Computed values

Calculations on self-trapped holes (a peroxide at charge +2) in amorphous InGaZnO4 (cooled at 3 K/ps) (on atoms within a few Å of an O site at the top of the valence band, originally bonded to Ga at 1.86 Å, Zn at 2.01 Å, Ga at 2.08 Å, Zn at 2.16 Å) with HISS (remark: a learned potential made the glass; not checked against measurements, and a related check on crystals missed; a single hole may be bound too weakly; one site in one model; includes a lasting rearrangement of the glass) yield a (2+/1+) CTL below the CBM of 2.25 eV, a donor ionization energy (1+/0) of 2.42 eV, a (2+/1+) CTL above the VBM of 1.23 eV and a (1+/0) CTL above the VBM of 1.06 eV.

Calculations on the gas-phase dissociative ionization e⁻ + GaMe3(AsH3) → GaMe2(AsH3)⁺ + CH3 + 2 e⁻ with PBE0-D3(BJ)//ωB97X-D3(BJ) (remark: not checked against measurements) yield a thermochemical threshold at 0 K of 8.39 eV.

Calculations on tetragonal (P42/nmc) HfO2 with Mg on 3.12% of the cation sites and compensating vacancies on 1.56% of the O sites (clamped to the polar phase's (001) plane at -1% biaxial strain, in its own lowest orientation, one quasi-random Hf31MgO63 cell) with r2SCAN+rVV10 (remark: not checked against measurements; the tetragonal cell is distorted, and is tetragonal only on average) yield an ε∞ (mean) of 4.67.

Calculations on the W interstitial (W(i)) in sinoite (Si2ON2) with HSE06 hybrid DFT (remark: a lower state may be missing; a charge may not be stable; a further charge may be stable; the carriers may be the host's own; this method missed its lab check) yield a lowest charge state that is stable of -4 e.

Calculations on [In(C5H7O2)(OH)(H2O)3]+ in water (octahedral, singlet, ligand bound by 2 carbonyl O; ligand, in any protonation state: acetylacetonate) with B3LYP-D4/C-PCM with no outer waters yield a r(O–H) for the most positive H of 0.973 Å, a zero-point vibrational energy (ZPVE) of 516.6 kJ mol⁻¹ and a coordination number of the In center of 6.

With TASK on r2SCAN geometries, we obtain for heavily doped Ge (Fd-3m) with Ga substituting for 1.56% of the host atoms (6.8×10²⁰ cm⁻³) (periodic neutral impurities, r2SCAN lattice of the undoped host, spin-orbit coupling neglected, conduction band minimum taken at the L point) (remark: the same calculation in HSE06 missed its lab check; the band edge that is followed isn't the host's outermost in this method) a theoretical carrier-induced bandgap shift at matched hole density (undoped host, uniform neutralising background) of 0.008 eV.

With HSE06 ΔSCF on r2SCAN+rVV10 geometries, we obtain for an F atom (bonded to Si of the surface) of reacted ClF3 (split into ClF (with no bond to the surface), CH3F (with CH3 from the slab, with no bond to the surface) and F (on Si)) on CH3-capped (101) facet of SiO2 in the α-cristobalite phase with 4.9 Si–CH3 bonds per nm² (areal coverage of 0.61 per square nanometer) (remark: its lab check passed, but had no case like this; other products may be lower) a F 1s BE (vs. E_vac of the adsorbate-free surface, one-point calibration to experiment) of 691.75 eV.

Calculations on the gas-phase reaction GaCl2(NMe2) → GaCl2 + NMe2 with r2SCAN-D4//PBE0-D3(BJ) (remark: not checked against measurements) yield a bond dissociation enthalpy, ΔH_298 of 283.3 kJ mol⁻¹.